Computed values

Within ωB97M-V/SMD//B3LYP-D4 with no outer waters, aqueous [Fe(C4H5NO4)(H2O)3]⁺ (distorted octahedral, sextet, ligand bound by 1 amine N and 2 carboxyl O; ligand, in any protonation state: iminodiacetate) is found to have an intrinsic atomic orbital charge on Fe of 1.90 e, an intrinsic atomic orbital charge on the iminodiacetate ligand of -1.29 e, a mean intrinsic atomic orbital charge per water ligand of 0.13 e, an intrinsic atomic orbital charge on the most positive H of 0.451 e and a spin population on Fe of 4.30.

Within ωB97M-V/SMD//B3LYP-D4 with no outer waters, [FeI(H$_{2}$O)$_{5}$]⁺ in aqueous solution (octahedral coordination, spin multiplicity 5) is found to have an intrinsic atomic orbital charge on Fe of 1.38 e, an intrinsic atomic orbital charge on the I ligand of -0.81 e, a mean intrinsic atomic orbital charge per water ligand of 0.08 e, an intrinsic atomic orbital charge on the most positive H of 0.436 e and a spin population on Fe of 3.79.